Calculated properties

| Compound | Space group | Theory | Vibrational free energy at 50 K [meV per atom] | Vibrational free energy at 100 K [meV per atom] | Vibrational free energy at 200 K [meV per atom] | Vibrational free energy at 298 K [meV per atom] | Vibrational free energy at 600 K [meV per atom] | Vibrational free energy at 1000 K [meV per atom] |
|---|---|---|---|---|---|---|---|---|
| Zr2Ru3Sb2 | R3m | r2SCAN | 32 | 29 | 12 | -16 | -143 | -372 |
| CdPdF6 | R-3 | r2SCAN | 53 | 50 | 36 | 13 | -94 | -293 |
| CoWO3F2 | Cmcm | r²SCAN+U | 64 | 62 | 51 | 32 | -64 | -246 |
| Sr6YFe(BO3)6 | R-3 | r²SCAN+U | 87 | 86 | 76 | 60 | -21 | -181 |
| Mg(XeF2)2(AsF6)2 | Pbam | r²SCAN+rVV10 | 57 | 53 | 38 | 15 | -94 | -294 |
| Mg2SeS | P3m1 | r2SCAN | 40 | 37 | 22 | -3 | -122 | -337 |
| NiIr7 | Fm-3m | r2SCAN | 27 | 23 | 4 | -27 | -166 | -409 |
| beta-manganese(IV) oxide | - | r²SCAN+U | 83 | 82 | 78 | 67 | 3 | -136 |
| C3H3N3O2 | P21/c | r²SCAN+rVV10 | 186 | 185 | 178 | 168 | 117 | 11 |
| InSiSe3 | P-31m | r²SCAN+rVV10 | 33 | 28 | 8 | -24 | -162 | -403 |
| α-stannous selenide | - | r²SCAN+rVV10 | 18 | 11 | -19 | -60 | -231 | -517 |
| SrVO2(PO4) | P21/c | r2SCAN | 84 | 82 | 74 | 59 | -20 | -177 |
| tungsten dioxydifluoride | Cmcm | r²SCAN+rVV10 | 70 | 69 | 58 | 40 | -50 | -224 |
| InSe | Pmmn | r²SCAN+rVV10 | 19 | 11 | -18 | -60 | -231 | -518 |
| ZnSc2O4 spinel | - | r2SCAN | 66 | 65 | 58 | 43 | -37 | -200 |
| CaRu2O6 | P-31m | r2SCAN | 68 | 67 | 59 | 44 | -39 | -203 |